With MS-PBEl, we obtain for Mg3Sc3Au2 [P-62m] (on the lattice of Mg3Sc3Rh2) a DOS within ~0.2 eV of EF of 0.740 states/eV per atom.

With TM, we obtain for Hf₂MoAg [P4/mmm] a DOS within ~0.2 eV of EF of 0.787 states/eV per atom and a Fermi velocity averaged over the Fermi surface of 4.148 10⁵ m/s.

With r²SCAN, we obtain for ScZrNi₂ [Fm3̄m] (constrained to the ScZrRu₂ lattice) a DOS within ~0.2 eV of EF of 0.856 states/eV per atom, a Fermi velocity averaged over the Fermi surface of 4.118 10⁵ m/s, a largest local spin magnetic moment μ_spin of 0.000 Bohr magnetons, an isotropically averaged Drude plasma energy of 5.346 eV and an orientationally averaged ρλ figure of merit of 7.886 10⁻¹⁶ Ω m².

Calculations on YScCuAg [F4̄3m] (constrained to the YScAuAg lattice) with optB88-vdW yield a DOS within ~0.2 eV of EF of 0.711 states/eV per atom and a Fermi velocity averaged over the Fermi surface of 4.336 10⁵ m/s.

With LDA, we obtain for CdCu₃O₄ [R3m] a DOS within ~0.2 eV of EF of 0.931 states/eV per atom.

Calculations on HfSnS₂Te₂ [P3m1] with rVV10 yield a DOS within ~0.2 eV of EF of 0.277 states/eV per atom, a Hill-averaged shear modulus GH of 12.41 GPa, an E_VRH of 32.99 GPa, a c11 of 73.79 GPa, a c12 of 36.11 GPa and a c13 of 19.01 GPa.

Calculations on Ba2CaAl [P4/mmm] with WC yield a DOS within ~0.2 eV of EF of 0.929 states/eV per atom and a Fermi velocity averaged over the Fermi surface of 2.941 10⁵ m/s.

Calculations on CaGeN [P4/nmm] with HSE yield a DOS within ~0.2 eV of EF of 0.148 states/eV per atom.

Calculations on Ba₂MgIn₃ [Cm] (-1.5% (001) biaxial strain) with HSE yield a DOS within ~0.2 eV of EF of 0.406 states/eV per atom, a ΔE vs. the undeformed cell of 3.504 meV per atom and a mean biaxial stress (tension positive) of -1.147 GPa.

Calculations on NiAs-type aluminum arsenide (-2.4% (0001) biaxial strain) with r²SCAN yield a DOS within ~0.2 eV of EF of 0.195 states/eV per atom, a Fermi velocity averaged over the Fermi surface of 6.137 10⁵ m/s and a mean biaxial stress (tension positive) of -4.331 GPa.

Calculations on CdI2-type palladium ditelluride (-0.75% [0001] uniaxial strain) with GGA-PBEsol yield a DOS within ~0.2 eV of EF of 0.487 states/eV per atom, a Fermi velocity averaged over the Fermi surface of 6.684 10⁵ m/s, a ΔE vs. the undeformed cell of 0.259 meV per atom and a σ (uniaxial, tension positive) of -0.419 GPa.

Calculations on SrAu₂GeSn [Imm2] with GGA-PBEsol yield a DOS within ~0.2 eV of EF of 0.297 states/eV per atom, a Hill-averaged shear modulus GH of 22.16 GPa, an E_VRH of 60.52 GPa, a Hill-averaged Poisson ratio of 0.365, an aggregate compressional wave velocity VP of 3.240 km s⁻¹ and a transverse wave speed cT in a polycrystalline solid of 1.493 km s⁻¹.